Compound; Functional; Density of states within about 0.4 eV of the Fermi level [states/eV per atom]
Ti2AlN MAX phase; rMS-RPBEl; 0.429